r²SCAN ΔSCF on HSE06 geometries gives an O atom (bonded to 2 Si at 1.61 to 1.63 Å with an angle of 147°; 2.6 Å into the amorphous SiO2 from the Si/SiO2 interface at the channel's lower face) in a stack of ZrO2/SiO2 on Si(001) (remark: atoms' shifts narrowly missed their lab check; one small model of the interface) a core-level O 1s binding-energy shift (relative to the mean line inside the amorphous SiO2 on the channel's upper face) of -0.02 eV. r²SCAN+rVV10 predicts that rutile-phase TiO2 ((101) film at -1% biaxial strain, space group P21/c, the ideal rutile cell's axes) (remark: not checked against measurements; from finite fields, so perhaps 2-3% low) has an optical permittivity along a of 6.42, an optical permittivity along b of 6.36 and an optical permittivity along c of 7.58. r²SCAN + one-dimensional multiphonon theory with HSE06 coupling predicts that the vacancy–Al complex (V(O)–Al(Ga)) in monoclinic InGaZnO4 (P2/m) (cation-ordered model, O sublattice site surrounded by 2 Ga + 2 Zn at 1.99 Å on average, spin moment 1 μB at charge +1 and 0 μB at charge 0, higher-energy local minimum at charge +1) (remark: one charge is never the lowest (negative U); the pair isn't bound at some charges; near or past the s-wave limit, so it only shows fast capture; such values missed their lab check badly, and real capture can be far faster) has a direct multiphonon capture cross-section at 300 K (electron capture at charge +1) of 5.1e-13 cm². r2SCAN gives a (22-45) twin in TaN (WC prototype) (remark: not checked against measurements; a lower structure may exist) a grain boundary energy of 3.287 J/m² and an excess volume per area of 0.98 Å. HSE06 gives interstitial Ru in 4H-SiC (P63mc) a distance from the Ru atom to its nearest neighbour, Si (charge +2) of 2.16 Å, a distance from the Ru atom to its nearest neighbour, Si (charge +1) of 2.14 Å, a distance from the Ru atom to its nearest neighbour, C (charge -1) of 1.99 Å and a distance from the Ru atom to its nearest neighbour, C (charge -2) of 2.09 Å. transition-state theory on r²SCAN+rVV10 gives the reaction AsH3(g) → AsH2* + H* (dissociative adsorption) at the two atoms of the upper terrace's last dimer (bare Si and bare Si) on clean Si(001)-2×1 with rebonded SB steps (4.73 nm² cell) (remark: this method missed its lab check on barriers; the steps were kept buckled, though a level form with spins is lower in some methods) a log10 of the rate constant of crossing the barrier in s⁻¹ (from the adsorbed state, 800 °C) of 10.6 and a log10 of the rate constant of crossing the barrier in s⁻¹ (from the adsorbed state, 1000 °C) of 10.9. harmonic transition-state theory on rev-vdW-DF2 predicts that Al(N(CH3)2)I* → AlI* + N(CH3)2* on the Al/Sc-terminated Al3Sc(111) surface (remark: this method missed its lab check on barriers) has a log10 of the forward rate constant in s⁻¹ (200 °C) of 6.2, a log10 of the forward rate constant in s⁻¹ (300 °C) of 7.5, a log10 of the forward rate constant in s⁻¹ (400 °C) of 8.4 and a log10 of the backward rate constant in s⁻¹ (300 °C, per site at unit coverages) of 10.5. HSE06 predicts that C on O's site next to F on O's site in beta-Ga2O3 (C2/m) (charge 0, spin 1/2, on the O site with 3 Ga at a mean 1.91 Å and the O site with 3 Ga at a mean 1.87 Å, about C1 symmetry, nucleus: Ga with 3 O at 1.87 to 1.91 Å and 1 C at 1.89 Å, 1.89 Å from the atom with the most spin) (remark: this charge is never the stable one; the isotropic part lacks core polarization) has an isotropic ⁶⁹Ga hyperfine coupling a of -181 MHz and an axial ⁶⁹Ga hyperfine coupling b (A∥ = a + 2b) of 6.44 MHz. harmonic transition-state theory on optB88-vdW//rev-vdW-DF2 predicts that the surface reaction CH3C_ads → CH3_ads + C_ads at the Al-terminated (100) surface of RuAl (remark: the same calculation in rev-vdW-DF2 missed its lab check on barriers) has a log10 of the forward rate constant in s⁻¹ (200 °C) of 0.8, a log10 of the forward rate constant in s⁻¹ (300 °C) of 3.1, a log10 of the forward rate constant in s⁻¹ (400 °C) of 4.7 and a log10 of the backward rate constant in s⁻¹ (300 °C, per site at unit coverages) of 0.2. LC-ωPBE-D3(BJ)/SMD//B3LYP-D4 predicts that the aqueous-phase reaction between HCl and GeF3(OSiH3) forming SiH3(OH) and GeF3Cl (1 mol dm⁻³ in pure water, undissociated forms, no explicit solvent) (remark: checked against only a few measurements) has a Gibbs energy of reaction at 25 °C of -13.8 kJ/mol. LAK on r²SCAN geometries gives an O atom (bonded to 3 In and 1 Ga; 2.46 Å from the defect) at interstitial H (charge -1; as a hydroxyl; nearest metals Zn at 2.3 Å, Ga at 2.5 Å, In at 2.7 Å, In at 2.7 Å and In at 2.7 Å) in amorphous In-Ga-Zn-O (In:Ga:Zn = 3:2:1) (remark: such values missed their lab check; a learned potential made the glass; it may ionize in a larger cell; metals trap two of the electrons, and in HSE06 such forms are almost never as stable as charge +1; includes a lasting rearrangement of the glass) a quadrupole coupling C_Q of ¹⁷O of -2.93 MHz. transition-state theory on r²SCAN+rVV10 predicts that the reaction Si-CH3 + H2O → Si-OH + CH4 of one molecule with one Si-CH3 bond in organosilicate glass (SiCOH) with two methyl groups to three Si (modelled as Si27C18O45H54) (at one 1.83 Å bond picked for a low transition state, with the attacked Si bonded to 3 O and 1 C, and the leaving C to 3 H and 1 Si at angles of 110°, 111° and 113° to the bond) (remark: not checked against measurements; the glass is a bond-switching model; no tunnelling or back reaction) has a log10 of the prefactor in s⁻¹ (including the zero-point term, 25 °C) of 13.7, a log10 of the rate constant in s⁻¹ (once the molecule is beside the bond, 400 °C) of -2.2, a log10 of the rate per bond in s⁻¹ (in equilibrium with the gas at 1 bar, 400 °C) of -6.2, a log10 of the prefactor in s⁻¹ (including the zero-point term, 400 °C) of 12.5, a log10 of the rate constant in s⁻¹ (once the molecule is beside the bond, 900 °C) of 3.7 and a log10 of the rate per bond in s⁻¹ (in equilibrium with the gas at 1 bar, 900 °C) of -1.3. rev-vdW-DF2//r²SCAN+rVV10 gives the reaction [C11H19O2]* + HfCp(NMe2)3 → NMe2* + [C11H19O2]Hf(C5H5)(NMe2)2* (HfCp(NMe2)3 = (cyclopentadienyl)tris(dimethylamido)hafnium) at a full inhibitor layer of 2,2,6,6-tetramethyl-3,5-heptanedione (enol) (bound by Hthd → C11H19O2* + ½ H2; 1.3 per nm²) on bare W(110) (1.48 nm² cell) (remark: not checked against measurements; from a constrained structure, not a true saddle) a transition-state energy (relative to the separated reactants) of 5.58 eV and an activation barrier (from the adsorbed state) of 6.18 eV. PBE0-D3(BJ)//ωB97X-D3(BJ) gives the gas-phase dissociation Sc(vinyl)Cl2 → Sc(vinyl)Cl + Cl (remark: not checked against measurements) a bond dissociation energy at 0 K of 5.21 eV. PBE0-D3(BJ)//ωB97X-D3(BJ) gives the gas-phase dissociative electron attachment e⁻ + ZrMeCl3 → ZrCl3 + CH3⁻ (remark: not checked against measurements) a thermochemical threshold energy at 0 K of 3.02 eV. r²SCAN+rVV10 predicts that the etch step (*Si)SiF3 + F2(g) → *SiF + SiF4(g) (F2 breaking the last Si-Si back bond; once the site has reacted with 2 F2) on Si0.5Ge0.5(100) 2×1 with a single F bonded to each dimer atom (Si site with initial bonds d(Si–F) = 1.56, 1.59 and 1.60 Å, d(Si–Si) = 2.34 Å, A_cell = 1.22 nm²) (remark: not checked against measurements; one random arrangement of the alloy) has an adsorption energy before reaction (negative if bound) of -0.19 eV and a reaction energy (from the separated reactants to the separated products) of -7.65 eV. LAK on r²SCAN geometries gives an O atom (bonded to 3 In and 1 Ga; 3.33 Å from the defect) at an O vacancy holding one H (charge -1; as H on metal; the missing O was bonded to 2 In and 2 Zn; nearest metals Ga at 1.6 Å, In at 1.6 Å, Zn at 2.1 Å, Ga at 3.2 Å and Zn at 3.4 Å) in amorphous In-Ga-Zn-O (In:Ga:Zn = 3:1:1) (remark: such values missed their lab check; a learned potential made the glass; it may ionize in a larger cell; metals trap two of the electrons, and in HSE06 such forms are almost never as stable as charge +1) a quadrupole coupling C_Q of ¹⁷O of -2.68 MHz. PBEsol + defect scattering theory gives Sb at a substitutional site in hexagonal Ru (P6_3/mmc) a residual resistivity in the dilute limit (averaged over directions) of 8.38 μΩ cm per at.%. PBEsol gives wurtzite GaN with Lu on 50% of the cation sites (stress-free, one quasi-random Ga24Lu24N48 cell) (remark: not checked against measurements) an electromechanical coupling kt² of 21.4 %. HSE06 on r²SCAN+rVV10 geometries gives a slab model of the tetragonal Hf0.5Zr0.5O2 (110) surface (P42/nmc, free-standing, 6 cation layers) (indices defined for lattice constants 3.6, 3.6, 5.2 Å, hafnium and zirconium occupying alternate planes, double-sided adsorption with 1 NH3 per side in a 26 Å² cell) (remark: not checked against measurements; it may have no barrier to the lower form; sensitive to the arrangement of H; only metastable) a magnitude of the difference between its faces' vacuum levels of 0.00 eV and a change in ionisation energy from the bare film (from the bulk band edge, mean of both faces) of -1.48 eV. r2SCAN predicts that the screw-oriented perfect dislocation in cubic BAs (F-43m) (b = 1/2⟨110⟩, line direction ⟨110⟩, lowest-energy core found, periodic dislocation dipole, core separation 17 Å) (remark: not checked against measurements) has a shortest B-As bond (at the core) of 1.99 Å, a longest B-As bond (at the core) of 2.23 Å, a As-As bond length (at the core) of 2.61 Å and a B-B bond length (at the core) of 1.82 Å. HSE06 gives an O vacancy with added H near the interface of amorphous Al2O3 on amorphous InGaZn4O7 (0.2 Å into the amorphous InGaZn4O7 from interface 2) (remark: one site in one model; the passivant doesn't stay bonded at the defect; includes a wider rearrangement of the stack; not checked against measurements) a binding energy (positive if bound) relative to interstitial H 6.9 Å into the amorphous InGaZn4O7 (Fermi level at the CBM of amorphous InGaZn4O7) of 0.12 eV. PBEsol predicts that vacancies created by randomly removing Al atoms in tetragonal Al3Zr (I4/mmm) (D023 phase, concentration of 4% on the Al sublattice, or 2.9 per 100 total lattice sites) has a density of 4.13 g/cm³ and a volume change from the perfect crystal with as many sites (uncertain by 0.5 points or more) of -0.5 %. CCSD(T)//ωB97X-D3(BJ) predicts that WF6 + AlH3 → WHF5 + AlH2F (gas-phase ligand exchange) (remark: not checked against measurements) has a reaction enthalpy at 298 K of -24.2 kJ/mol. B2GP-PLYP-D3(BJ)//ωB97X-D3(BJ) gives the gas-phase DEA reaction W(O)H2 + e⁻ → W(O)H⁻ + H (remark: not checked against measurements; spin-contaminated) a thermochemical threshold energy at 0 K of 1.91 eV. ωB97M-V//ωB97X-D3(BJ) predicts that gaseous Ru(C2H4)(CO)4 (name: tetracarbonyl(ethylene)ruthenium) has a change in the cation's energy on relaxing from the neutral's geometry of -0.92 eV. CCSD(T)//ωB97X-D3(BJ) gives gaseous nPrCOOH (name: butyric acid) (remark: not checked against measurements) an adiabatic ionization energy (the cation is rearranged) of 9.45 eV. r²SCAN+rVV10 gives the reaction MoF6 → MoF5* + F* at a full inhibitor layer of (dimethylamino)trimethylsilane (bound by SiMe3(NMe2) + H* → SiC3H9* + C2H7N; 2.8 per nm²), less one molecule per cell, on amorphous SiO2 with 4.1 OH per nm² (1.45 nm² cell) (remark: an unconfirmed saddle; one patch of a glass that a learned potential made; the slab has a lower form) a Bader charge of the reacting Si atom at the transition state of 3.36 e, a Bader charge of the reacting O atom at the transition state of -1.35 e, a Bader charge of the reacting Mo atom at the transition state of 3.16 e and a Bader charge of the reacting F atom at the transition state of -0.83 e. r²SCAN with HSE06 band edges gives Ge on Ce's site in ceria (CeO2) (Fm-3m) (remark: r2SCAN misplaces the host's 4f levels; the host's gap may be too narrow; the carriers probably lie mostly on the host's atoms) a transition level above valence band (+4/+3) of 0.59 eV, a transition level below conduction band (+4/+3) of 3.04 eV, a transition level above valence band (+3/+2) of 0.84 eV, a transition level below conduction band (+3/+2) of 2.79 eV, a transition level above valence band (+2/0) of 1.23 eV and a transition level below conduction band (+2/0) of 2.40 eV. HSE06 on r²SCAN geometries gives an H atom (neighbours Ga at 2.04 Å (which has 4 O), Ga at 2.14 Å (4 O); nearest O at 2.00 and 2.09 Å) with the most spin in its sphere at interstitial H (charge 0; as H on metal; nearest metals Ga at 2.0 Å, Ga at 2.1 Å, Ga at 2.3 Å, Ga at 2.5 Å and Ga at 3.0 Å) in amorphous gallium-zinc oxide (5:1 Ga:Zn) (remark: a learned potential made the glass; this form is never the stable one in HSE06) an isotropic ¹H hyperfine coupling of 1126 MHz, a principal ¹H hyperfine value (smallest in size) of 1118 MHz, a principal ¹H hyperfine value (middle in size) of 1125 MHz and a principal ¹H hyperfine value (largest in size) of 1133 MHz. r²SCAN+rVV10 gives a free-standing (-101) film of 8 cation layers cut from monoclinic (P21/c) ZrO2 (with 1 × (O replaced by NH) on each face per 35 Å² cell) (remark: not checked against measurements) a mean bond length of NH bound to 2 cations (at the surface) of 2.12 Å, a mean Bader charge of NH bound to 2 cations (at the surface) of -1.19 e, a mean bond length of O bound to 3 cations (at the surface) of 2.12 Å and a mean Bader charge of O bound to 3 cations (at the surface) of -1.31 e. LC-ωPBE-D3(BJ)/SMD//B3LYP-D4 predicts that Si-Si bond breaking by a pair of HF molecules in water for silicon modeled as a Si(SiH3)F2-SiH3 cluster (3 more waters included explicitly, 1 mol dm⁻³ etchant with its components already associated, proceeds associatively, not by the lowest path found) (remark: this method missed its lab check; the vibrations don't confirm a saddle) has a Gibbs energy barrier at 25 °C (largest rise from the reactants or any minimum reached first) of 108.2 kJ/mol.